Computed values

| compound | case | functional | remark | log10(reaction probability per collision from the gas) at 300 °C, site blocking by the layer ignored |
|---|---|---|---|---|
| the reaction H2O* → OH* + H* on Ru(10-15) precovered with 1.8 (Cp) per nm² | 1.69 nm² cell | harmonic transition-state theory on optB88-vdW//rev-vdW-DF2 | the same calculation in rev-vdW-DF2 missed its lab check on clean surfaces' barriers; any barrier to entering the layer is left out | -1.4 |
| H2O* → OH* + H* on Rh(211) precovered with 1.7 hfac nm⁻² | 1.78 nm² cell, hfac: hexafluoroacetylacetonate | harmonic transition-state theory on optB88-vdW//rev-vdW-DF2 | the same calculation in rev-vdW-DF2 missed its lab check on clean surfaces' barriers; the layer has a lower arrangement that the search missed; counts from the reactant's rearranged layer; the search may have missed a lower arrangement of the layer; any barrier to entering the layer is left out | -2.5 |
| reaction Ti(CH3)2Cp2* → Ti(CH3)Cp2* + CH3* on Si-terminated C54-TiSi2(111) precovered with 7.7 CH3 per nm² | slab area 1.82 × 10⁻¹⁴ cm² per cell | harmonic transition-state theory on RPBE//rev-vdW-DF2 | the surface itself rearranges; may be too fast, as any rise to the separated fragments isn't counted | -24.1 |
| BH3* → BH2* + H* on Ir(111) precovered with 1.9 hfac nm⁻² | 1.61 nm² cell, hfac: hexafluoroacetylacetonate | harmonic transition-state theory on rev-vdW-DF2 | this method missed its lab check on clean surfaces' barriers; any barrier to entering the layer is left out; no saddle was found on the path | 0.0 |
| reaction CO2* → CO* + O* on Ru/Si-terminated CsCl-type RuSi(110) precovered with 6.2 CO per nm² | slab area 0.97 × 10⁻¹⁴ cm² per cell | harmonic transition-state theory on rev-vdW-DF2 | this method missed its lab check on clean surfaces' barriers; any barrier to entering the layer is left out | -3.6 |
| surface reaction CH3OH(ads) → CH3(ads) + OH(ads) on CO-covered Mo(110) (7.1 CO per nm²) | slab area 1.12 × 10⁻¹⁴ cm² per cell | harmonic transition-state theory on r2SCAN+rVV10//rev-vdW-DF2 | the same calculation in rev-vdW-DF2 missed its lab check on clean surfaces' barriers; a lower path, on which other bonds change too, may exist; any barrier to entering the layer is left out | -2.0 |
| reaction Al(CH3CH(CH2)CH3)3* → Al(CH3CH(CH2)CH3)2* + CH3CH(CH2)CH3* on Al/Ni-terminated NiAl(110) precovered with 1.8 dmap per nm² | 1.64 nm² cell, dmap: 1-dimethylamino-2-propoxide | harmonic transition-state theory on optB88-vdW//rev-vdW-DF2 | the same calculation in rev-vdW-DF2 missed its lab check on clean surfaces' barriers; the layer rearranges into a higher form than its reference, and a lower one may exist; the search may have missed a lower arrangement of the layer; any barrier to entering the layer is left out; may be too fast, as any rise to the separated fragments isn't counted | -5.2 |
| the reaction Si2Cl6* → 2 SiCl3* on Si-terminated NbSi2(10-12) precovered with 13.7 F per nm² | 1.53 nm² cell | harmonic transition-state theory on optB88-vdW//rev-vdW-DF2 | the same calculation in rev-vdW-DF2 missed its lab check on clean surfaces' barriers; the barrier may be too high, as the path starts above the reactants' lowest state; the surface itself rearranges; the layer rearranges into a higher form than its reference, and a lower one may exist; may include a further rebuilding of the surface; no saddle, and the path may rise further; may be too fast, as any rise to the separated fragments isn't counted | -25.5 |
| the reaction MoH2Cp2* → MoH2(Cp)* + (Cp)* on Si-terminated tetragonal MoSi2(112) precovered with 3.0 (Cp) per nm² | 1.65 nm² cell | harmonic transition-state theory on RPBE//rev-vdW-DF2 | the saddle has no imaginary mode on a rigid slab; the search may have missed a lower arrangement of the layer; a lower path may have been missed; DFT didn't follow the whole path; may be too fast, as any rise to the separated fragments isn't counted | -30.9 |
| surface reaction SiH3N(CH3)2* → SiH2N(CH3)2* + H* on silicon-terminated TaSi2(10-12) precovered with 7.9 CH3O/nm² | slab area 1.53 × 10⁻¹⁴ cm² per cell | harmonic transition-state theory on r2SCAN+rVV10//rev-vdW-DF2 | the same calculation in rev-vdW-DF2 missed its lab check on clean surfaces' barriers; the layer has a lower arrangement that the search missed; the surface itself rearranges; counts from the reactant's rearranged layer; the top may be too high, as its layer is in a higher form than the reactant's; the search may have missed a lower arrangement of the layer; may include a further rebuilding of the surface; may be too fast, as any rise to the separated fragments isn't counted | -10.4 |
| reaction Si2H6* → 2 SiH3* on Ni-terminated δ-Ni2Si(100) (axes b < a < c) precovered with 2.9 PF3 per nm² | slab area 1.05 × 10⁻¹⁴ cm² per cell | harmonic transition-state theory on rev-vdW-DF2 | this method missed its lab check on clean surfaces' barriers; the barrier may be too high, as the path starts above the reactants' lowest state; the saddle has no imaginary mode on a rigid slab; the layer rearranges into a higher form than its reference, and a lower one may exist; the barrier may be too low, as DFT didn't follow the whole path; an earlier saddle may be higher | 0.0 |
| the reaction Al(CH3)3* → Al(CH3)2* + CH3* on Al-terminated θ-CuAl2(001) precovered with 3.8 (Cp) per nm² | 1.83 nm² cell | harmonic transition-state theory on RPBE//rev-vdW-DF2 | the barrier may be far too high, as the path may not begin at the reactant's lowest pose; the surface itself rearranges; the layer rearranges into a higher form than its reference, and a lower one may exist; the search may have missed a lower arrangement of the layer | -26.1 |
| reaction Al(CH3CH(CH2)CH3)3* → Al(CH3CH(CH2)CH3)2* + CH3CH(CH2)CH3* on Al-terminated RuAl(100) precovered with 6.2 CO per nm² | slab area 1.61 × 10⁻¹⁴ cm² per cell | harmonic transition-state theory on rev-vdW-DF2 | this method missed its lab check on clean surfaces' barriers; the barrier may be far too high, as the path may not begin at the reactant's lowest pose; the layer rearranges into a higher form than its reference, and a lower one may exist; any barrier to entering the layer is left out; only an estimate, as no saddle converged; may be too fast, as any rise to the separated fragments isn't counted | -3.9 |
| the reaction SiH3N(CH3)2* → SiH2N(CH3)2* + H* on Si-terminated MnP-type RhSi(011) (axes b < a < c) precovered with 3.8 PF3 per nm² | 1.58 nm² cell | harmonic transition-state theory on rev-vdW-DF2 | this method missed its lab check on clean surfaces' barriers; the layer rearranges into a higher form than its reference, and a lower one may exist; may be too fast, as any rise to the separated fragments isn't counted | 0.0 |
| surface reaction Si3H8_ad → SiH3SiH2SiH2_ad + H_ad on Si-terminated WSi2(112) (tetragonal phase) in the presence of 14.5 coadsorbed F per nm² | slab area 1.24 × 10⁻¹⁴ cm² per cell | harmonic transition-state theory on RPBE//rev-vdW-DF2 | the layer has a lower arrangement that the search missed; the surface itself rearranges; counts from the reactant's rearranged layer; the top may be too high, as its layer is in a higher form than the reactant's; may include a further rebuilding of the surface | -27.5 |
| dissociation of adsorbed Si2Cl6 into adsorbed SiCl2SiCl3 and Cl on CO-precovered Co/Si-terminated CoSi(100) (3.4 CO/nm²) | slab area 1.17 × 10⁻¹⁴ cm² per cell | harmonic transition-state theory on rev-vdW-DF2 | this method missed its lab check on clean surfaces' barriers; any barrier to entering the layer is left out; may be too fast, as any rise to the separated fragments isn't counted | 0.0 |